First-principles data

Within DFT-r2SCAN, CsCaYF6 in Imma is found to have a nearest neighbours (Y–F) of 2.16 Å, a nearest neighbours (Ca–F) of 2.19 Å and a nearest neighbours (Cs–F) of 2.88 Å.
BaCrN3 in Cmcm was studied in DFT-r2SCAN, where its nearest neighbours (N–N) equals 1.29 Å, its nearest neighbours (Cr–N) equals 1.78 Å and its nearest neighbours (Ba–N) equals 2.86 Å.
LaAu4 in I4/mmm was studied in DFT-r2SCAN, where its nearest neighbours (Au–Au) equals 2.68 Å and its nearest neighbours (La–Au) equals 3.16 Å.
Within r²SCAN+rVV10, CsTl2ZrBr8 in P2/m is found to have a nearest neighbours (Zr–Br) of 2.62 Å, a nearest neighbours (Br–Br) of 2.93 Å, a nearest neighbours (Tl–Br) of 3.21 Å and a nearest neighbours (Cs–Br) of 3.77 Å.